Computed values

Crystal & Symmetry & System & Method & Remark & Result \\
\hline
CoBa2SbO6 & Fm-3m & - & SCAN & not the ground state; doubtful: the run may have ended in a false, metastable or unconverged electronic or spin state & D(E) averaged from about 0.2 eV below to about 0.2 eV above EF 0.561 states/eV per atom \\
ZnO & I4cm & -3% biaxial strain in the (110) plane & CHGNet 0.3.0 (machine-learned potential) & - & strain energy per atom 13.75 meV/atom; mean in-plane normal stress in the tension-positive convention -5.419 GPa \\
Y2ZnCu2Se5 & Cm & - & r2SCANh & doubtful: it relaxed to a cell whose proportions differ from the given one's by over 8% & calculated direct band gap 1.821 eV \\
ZrF4 & Fdd2 & - & DFT (LDA) & - & calculated electronic band gap 6.15 eV \\
W2NaCs3O8 & P-3m1 & - & DFT-r2SCAN & doubtful & hole eff. mass (directional harmonic avg.) 4.168 m_0 \\
HfTa2N & P4/nmm & - & AM05 & doubtful: it includes the strain energy of another functional's geometry & enthalpy of formation -0.85 eV/atom \\
Zr2C & P4_2/mnm & - & DFT-HSE06 & - & calculated electronic band gap 0.00 eV \\
Ba2Ag & I4/mmm & - & DFT-PBEsol & - & lowest optical-branch frequency at the BZ center (negative for an imaginary mode) 54.84 cm^-1; 300 K lattice-scattering resistivity in the basal plane 36.49 micro-ohm cm; c-axis ρe-ph at 300 K 44.76 micro-ohm cm; electron-phonon interaction constant lambda 0.359; electron mean free path (EMFP) at 300 K 5.301 nm \\